Computed values

Within r2SCAN+rVV10, orthorhombic P (010) deposited on tetragonal CuInSe2 (101) is found to have a work of interfacial separation of 0.36 J m-2, a shortest interfacial contact distance of 2.21 Å and an interface dipole of -0.48 eV.
Within r2SCAN+rVV10, cubic Pt (100) deposited on tetragonal SrZnF4 (001) (remark: this method failed a lab check: work of separation) is found to have a work of interfacial separation of 0.57 J m-2.
the Ba0.5Sr0.5HfO3/BaSn0.25Ti0.75O3 interface on a (001) Ba0.5Sr0.5HfO3 substrate was studied in a dielectric-dependent hybrid with spin–orbit coupling (remark: this method failed a lab check: barrier for electrons), where its conduction band offset Ec(second layer) − Ec(first layer) equals -2.007 eV.
Within r2SCAN, interfacial selenium impurity on silicon lattice sites, TiSi(101) on Si(001) (at a coverage of 1.69 × 10¹⁴ atoms cm⁻²) (remark: a nearly equal site gives another shift; an idealized interface; this method failed its lab check) is found to have an E(Si site, interior of Si) − E(main interface site) of 1.45 eV, an energy change on moving the dopant from the main interface site to the Si lattice site in the seventh atomic layer on the Si side of 1.40 eV, an energy at the substitutional site in the third Si atomic layer relative to the main interface site of 0.72 eV, an energy at the substitutional site in the second Si atomic layer relative to the main interface site of 0.09 eV, an energy of the substitutional solute in the first atomic layer on the Si side, relative to the primary interface site of 0.34 eV and a ΔE vs. main interface site (Si site, TiSi atomic layer 1) of 0.00 eV.
β-Al1.5Ga0.5O3/β-Al1.5In0.25Ga0.25O3 on β-Al1.5Ga0.5O3(010) was studied in a dielectric-dependent hybrid with spin–orbit coupling, where its conduction band offset Ec(second layer) − Ec(first layer) equals -0.637 eV, its calculated band gap of the first layer equals 7.064 eV and its calculated band gap of the second layer equals 6.489 eV.
rhombohedral MoS2 (0001) covered by rhombohedral GaGeTe (0001) was studied in r2SCAN+rVV10 with HSE06 band edges, where its valence band offset Ev(film) − Ev(substrate) equals 0.87 eV and its conduction band offset Ec(film) − Ec(substrate) equals 0.26 eV.
Within dielectric-dependent PBE0, an a-Hf0.7Ga0.3O1.59N0.18/GaN gate stack (remark: a learned potential made the glass) is found to have a calculated band gap of the dielectric of 5.151 eV.
Within r2SCAN, the crystalline W3MoN4/a-ZrO2 interface, with 4.5 interfacial O atoms per nm² (remark: a learned potential made the glass; this method failed its lab check) is found to have an effective work function (EWF) of 4.802 eV.
cubic BeSe (110) covered by tetragonal CuGaS2 (110) was studied in r2SCAN+rVV10, where its valence band offset Ev(film) − Ev(substrate) equals 0.75 eV.
Within r2SCAN with HSE06 band edges, a HfOs/F-terminated diamond (001) Schottky contact (remark: this method failed its lab check) is found to have an electron injection barrier of 0.39 eV and a hole injection barrier of 4.90 eV.
Within r2SCAN+rVV10, the AgMg (110)/Ti-terminated Ti5Si3 (10−11) interface is found to have a work of separation (WoS) of 2.32 J m-2, an effective work of adhesion min(W_sep, 2γ_metal) of 2.18 J m-2, a contact angle of 0 ° and an interfacial spacing d of 1.87 Å.
tetragonal YSi2 (001) deposited on hexagonal MoSe2 (0001) was studied in r2SCAN+rVV10, where its shortest interfacial contact distance equals 3.06 Å and its interface dipole equals 0.07 eV.
Within r2SCAN+rVV10, hexagonal Er (10-10) deposited on orthorhombic Ni2Si (100) is found to have a work of interfacial separation of 3.75 J m-2, a shortest interfacial contact distance of 2.62 Å and a contact potential difference Φ(film) − Φ(substrate) of -1.11 eV.
Within r2SCAN+rVV10, P4/nmm ZrS(001) on F-43m InSb(110) (remark: this method failed a lab check: work of separation) is found to have a work of interfacial separation of 0.63 J m-2.
monoclinic ZrTe3 (001) deposited on hexagonal NbN (10-11) was studied in r2SCAN+rVV10, where its work of interfacial separation equals 2.22 J m-2, its shortest interfacial contact distance equals 2.78 Å and its contact potential difference Φ(film) − Φ(substrate) equals 1.15 eV.
Within r2SCAN+rVV10, cubic GaSb (110) deposited on cubic GaN (110) is found to have a work of interfacial separation of 1.20 J m-2, a shortest interfacial contact distance of 2.01 Å and an interface dipole of 0.17 eV.
cubic ErAuSn (110) covered by cubic Li3NbO4 (110) was studied in r2SCAN+rVV10 with HSE06 band edges (remark: 4f levels left out), where its valence band offset Ev(film) − Ev(substrate) equals -4.53 eV and its conduction band offset Ec(film) − Ec(substrate) equals 0.92 eV.
Within r2SCAN+rVV10, HfO2 (210) [Pca2_1] deposited on WSe2 monolayer (remark: this method missed its lab check) is found to have a film material's bulk static relative permittivity normal to the interface of 19.4 and a clamped-ion bulk permittivity of the film material in the film thickness direction of 4.71.
the BiOBr monolayer/Tl (0001) interface was studied in r2SCAN+rVV10, where its unrelaxed work of adhesion equals 0.347 J m-2, its height of the monolayer above the substrate surface equals 3.231 Å, its contact work function equals 3.595 eV and its VL shift on addition of the two-dimensional layer equals 0.701 eV.
Within r2SCAN, a NbCr2/Ge (001) Schottky contact is found to have an energy per unit interface area of 0.69 J m-2.
Within r2SCAN+rVV10 with HSE06 band edges, Pnma Sb2S3(100) on I-42d AgGaTe2(101) is found to have a valence band offset Ev(film) − Ev(substrate) of -1.01 eV and a conduction band offset Ec(film) − Ec(substrate) of -0.29 eV.
Pm-3m YbHg(111) on P-3m1 BaMg2P2(0001) was studied in r2SCAN+rVV10 (remark: this method failed a lab check: work of separation), where its work of interfacial separation equals 1.01 J m-2.
trigonal BaMg2P2 (0001) deposited on tetragonal Cu2HgGeS4 (110) was studied in r2SCAN+rVV10, where its work of interfacial separation equals 0.87 J m-2, its shortest interfacial contact distance equals 2.13 Å and its interface dipole equals -1.40 eV.
Within r2SCAN+rVV10 with HSE06 band edges, hexagonal MoS2 (0001) covered by orthorhombic SrBi2Ta2O9 (110) is found to have a valence band offset Ev(film) − Ev(substrate) of -1.43 eV and a conduction band offset Ec(film) − Ec(substrate) of 0.86 eV.